intermetallic WCrIr6 [P4/mmm, tetragonal] | r²SCAN | permittivity at 633 nm (ε1): 9.5 | permittivity at 633 nm (ε2): 39
CuLa2N2F2 [I4/mmm, tetragonal] | r²SCAN | permittivity at 633 nm (ε1): 2.0 | permittivity at 633 nm (ε2): 1.5
SrAgZnGe2 (strontium silver zinc germanide) [I-4m2, tetragonal] | r²SCAN | permittivity at 633 nm (ε1): 2.8 | permittivity at 633 nm (ε2): 15
intermetallic IrZnGa4 [I4/mcm, tetragonal] | r²SCAN | permittivity at 633 nm (ε1): -3.7 | permittivity at 633 nm (ε2): 15
intermetallic VNi9Ga2 [P4/mmm, tetragonal] | r²SCAN | permittivity at 633 nm (ε1): -13 | permittivity at 633 nm (ε2): 32
intermetallic YPd6Au2 [P4_2/mnm, tetragonal] | r²SCAN | permittivity at 633 nm (ε1): -2.1 | permittivity at 633 nm (ε2): 18
intermetallic TiCoIrPt [Pmmm, orthorhombic] | r²SCAN | permittivity at 633 nm (ε1): 15 | permittivity at 633 nm (ε2): 37
intermetallic Sc4ZrNi [P4/mmm, tetragonal] | r²SCAN | permittivity at 633 nm (ε1): -3.4 | permittivity at 633 nm (ε2): 12
intermetallic NbNiAuZn [P4mm, tetragonal] | r²SCAN | permittivity at 633 nm (ε1): -5.9 | permittivity at 633 nm (ε2): 17
BaPdZn2 [Cmcm] | r²SCAN | permittivity at 633 nm (ε1): -7.9 | permittivity at 633 nm (ε2): 12
Zn3AuPtPdZr3 [P-6, hexagonal] | r²SCAN | permittivity at 633 nm (ε1): -1.9 | permittivity at 633 nm (ε2): 30
MgIrSb [F-43m] | r²SCAN | permittivity at 633 nm (ε1): -1.9 | permittivity at 633 nm (ε2): 8.3
intermetallic ScRuIn [Cmcm, orthorhombic] | r²SCAN | permittivity at 633 nm (ε1): 8.2 | permittivity at 633 nm (ε2): 22
Ni5AuAl6 [Cmmm] | r²SCAN | permittivity at 633 nm (ε1): 4.7 | permittivity at 633 nm (ε2): 9.7
Sr2MgCu3Sb4 [P-4m2] | r²SCAN | permittivity at 633 nm (ε1): 12 | permittivity at 633 nm (ε2): 8.2
intermetallic YNi4ZnAl2 [R-3m, rhombohedral] | r²SCAN | permittivity at 633 nm (ε1): -8.6 | permittivity at 633 nm (ε2): 14
Y2BiAs (yttrium bismuth arsenide) [P6_3/mmc, hexagonal] | r²SCAN+rVV10 | permittivity at 633 nm (ε1): 10 | permittivity at 633 nm (ε2): 10
intermetallic Hf5ZrIn6 [Cmmm, orthorhombic] | r²SCAN | permittivity at 633 nm (ε1): 4.2 | permittivity at 633 nm (ε2): 18
intermetallic TiFe4Ga3 [Pmmm, orthorhombic] | r²SCAN | permittivity at 633 nm (ε1): -4.8 | permittivity at 633 nm (ε2): 19
intermetallic HoIn [Pm-3m, cubic] | r²SCAN | permittivity at 633 nm (ε1): -4.5 | permittivity at 633 nm (ε2): 27
intermetallic Ca5Au5Zn2 [C2/m, monoclinic] | r²SCAN | permittivity at 633 nm (ε1): -8.0 | permittivity at 633 nm (ε2): 8.4
Cr3Si-type AlMo3 | r²SCAN | permittivity at 633 nm (ε1): 4.5 | permittivity at 633 nm (ε2): 31
Cu2SbSe4 [P-42m, tetragonal] | r²SCAN | permittivity at 633 nm (ε1): 4.5 | permittivity at 633 nm (ε2): 5.7
Sr3PtAu [Cmmm] | r²SCAN | permittivity at 633 nm (ε1): -5.1 | permittivity at 633 nm (ε2): 10
Ti2NbC (titanium niobium carbide) [R-3m, rhombohedral] | r²SCAN | permittivity at 633 nm (ε1): 1.3 | permittivity at 633 nm (ε2): 17
intermetallic Sr2Ag2Ga [C2/m, monoclinic] | r²SCAN | permittivity at 633 nm (ε1): -6.3 | permittivity at 633 nm (ε2): 13
Ca2Ga3Si [Cm] | r²SCAN | permittivity at 633 nm (ε1): 3.0 | permittivity at 633 nm (ε2): 19
CrB-type YbSi [Cmcm] | r²SCAN | permittivity at 633 nm (ε1): 5.3 | permittivity at 633 nm (ε2): 9.2
intermetallic La2Cu7Zn2Al [P2/m, monoclinic] | r²SCAN | permittivity at 633 nm (ε1): -10 | permittivity at 633 nm (ε2): 9.4
intermetallic BaLaNi2 [Amm2, orthorhombic] | r²SCAN | permittivity at 633 nm (ε1): -0.13 | permittivity at 633 nm (ε2): 17
intermetallic ScRh4CuIn2 [P4/mmm, tetragonal] | r²SCAN | permittivity at 633 nm (ε1): 3.6 | permittivity at 633 nm (ε2): 25
CaY2Au4Zn [R-3m] | r²SCAN | permittivity at 633 nm (ε1): -7.3 | permittivity at 633 nm (ε2): 11